Computed values

[PBE] Mo3KSe3(10-10) slab in P63/m: vacuum work function = 3.00 eV
[r2SCAN] Pa(3 3 1) slab in Fm-3m: vacuum work function = 3.26 eV
[r2SCAN] BaNiP in Pnma, (100) surface, no spin: vacuum work function = 2.94 eV
[r2SCAN] Pt2ZrIn in Fm-3m, (331) surface: vacuum work function = 4.31 eV
[r2SCAN] PdLaGe2(1 3 1) slab in Cmcm: vacuum work function = 3.85 eV
[r2SCAN+rVV10] ThRu in Pm-3m, (110) surface: vacuum work function = 3.29 eV
[r2SCAN+rVV10] ScY3H(1 1 1) slab in Pm-3m: vacuum work function = 3.50 eV
[r2SCAN+rVV10] CsCl-type RuSi(2 1 1) slab in Pm-3m: vacuum work function = 4.67 eV
[r2SCAN] Th3CN2(01-12) slab in P-3m1: vacuum work function = 2.14 eV
[r2SCAN+rVV10] ThTe(1 0 0) slab in Pm-3m: vacuum work function = 4.44 eV
[PBE] L10 MnNi in P4/mmm, (110) surface: vacuum work function = 4.32 eV
[r2SCAN] RhRe(0 0 1) slab in Pmma: vacuum work function = 4.88 eV
[PBE] Ca2Pt in Pnnm, (101) surface: vacuum work function = 2.91 eV
[r2SCAN+rVV10] ReYB2(0 1 1) slab in Pnma: vacuum work function = 2.41 eV
[r2SCAN+rVV10] PaHfTc2 in Fm-3m, (210) surface: vacuum work function = 3.61 eV
[r2SCAN] CdPd3H2(0 2 1) slab in Cmmm: vacuum work function = 4.88 eV
[PBE] MoTaN(0 0 1) slab in P4/nmm: vacuum work function = 2.72 eV
[PBE] Pd2ScY(1 1 0) slab in Fm-3m: vacuum work function = 3.28 eV
[r2SCAN+rVV10] LiRhBi in Pnma, (100) surface: vacuum work function = 3.33 eV
[r2SCAN+rVV10] NaYSi in Cmcm, (010) surface: vacuum work function = 2.86 eV
[r2SCAN] AuAgPd(1 1 0) slab in Imm2: vacuum work function = 4.95 eV
[r2SCAN] Ti2LuSi(0 1 0) slab in Cmcm: vacuum work function = 2.85 eV
[r2SCAN] Pt3P2(11-20) slab in P6/mmm: vacuum work function = 5.33 eV
[r2SCAN] Be4BaSi3(1 0 1) slab in P4/mmm: vacuum work function = 4.30 eV
[r2SCAN] HfThSb(0 0 1) slab in I4/mmm: vacuum work function = 2.52 eV
[r2SCAN+rVV10] orthorhombic MoB(1 1 1) slab: vacuum work function = 4.83 eV
[r2SCAN] Ir3P2(1 1 1) slab in P-4m2: vacuum work function = 5.08 eV
[PBE] beta1-ZnNi(1 0 0) slab, nonmagnetic calculation: vacuum work function = 4.04 eV
[r2SCAN+rVV10] In2La(1 1 2) slab in Imma: vacuum work function = 3.69 eV
[r2SCAN] AuPdCa2(1 1 0) slab in Fm-3m: vacuum work function = 2.76 eV
[r2SCAN] PaTe in R-3m, (01-12) surface: vacuum work function = 2.97 eV
[r2SCAN] TlPdRa(1 1 -2) slab in C2/m: vacuum work function = 2.72 eV